orthorhombic La$_3$TaO$_7$ (space group C222$_1$, #20) / DD-PBE0 / calculated direct band gap: 5.891 eV; vs lab value: La3TaO7 (orthorhombic weberite, Cmcm): band gap = 4.6 eV
β-magnesium silicide, -2% biaxial strain in the (111) plane / r²SCAN / calculated direct band gap: 2.363 eV; vs lab value: unstrained Mg2Si (antifluorite, Fm-3m): smallest direct gap = 2.27 eV (E0 transition at k = 0, tentative assignment, electroreflectance)
monoclinic vanadium pentafluoride (VF$_5$) (space group Cc, #9), at 1 GPa / DD-r2SCANH / calculated direct band gap: 8.156 eV
monoclinic ScIn$_2$GaN$_4$ (space group C2/m, #12) / DD-RSH-CAM / calculated direct band gap: 2.401 eV
tetragonal Mg$_2$ZnO$_3$ (space group I4/mmm, #139) / LDA / calculated direct band gap: 3.402 eV
double perovskite strontium aluminum tantalate, at 10 GPa / WC / calculated direct band gap: 3.694 eV
AlBAs2 (space group P-4m2), +1.6% uniaxial strain along [001] / TPSSh / calculated direct band gap: 1.411 eV
tetragonal Ca$_4$ZnO$_5$ (space group I4, #79), +5.4% shear strain between [001] and [110] / HISS / calculated direct band gap: 5.872 eV / E$_{strain}$: 9.361 meV per atom / shear stress: 4.296 GPa
orthorhombic Ba$_2$Ta$_2$O$_7$ (space group Imma, #74), +2.4% shear strain between [001] and [010] / HSE / calculated direct band gap: 4.730 eV / E$_{strain}$: 2.693 meV per atom / shear stress: 2.437 GPa
monoclinic PbCO$_2$Cl (space group C2/m, #12), +2% biaxial strain in the (010) plane / SOGGA / calculated direct band gap: 3.006 eV
monoclinic FrAu$_2$CuSe$_2$ (space group C2/m, #12), +1% uniaxial strain along [010] / r²SCAN / calculated direct band gap: 1.760 eV
rhombohedral cesium niobate (CsNbO$_3$) (space group R3m, #160) / LDA (VWN) / calculated direct band gap: 3.330 eV
orthorhombic In$_3$P$_2$As (space group Pmn2$_1$, #31) / HISS / calculated direct band gap: 1.261 eV
cubic ZrIrBi (space group F$\bar{4}$3m, #216), on the lattice of ZrIrSb / WC / calculated direct band gap: 0.728 eV
trigonal magnesium arsenide / GLLB-SC / calculated direct band gap: 2.304 eV; vs lab value: Mg3As2 (cubic, Ia-3): band gap = 2.6 eV
akimotoite (magnesium metasilicate) (space group R$\bar{3}$, #148) / HSE06+D3(BJ) / calculated direct band gap: 8.393 eV; vs lab value: MgSiO3 (enstatite, Pbca): band gap = 8.8 eV (300 K, normal-incidence specular reflectance)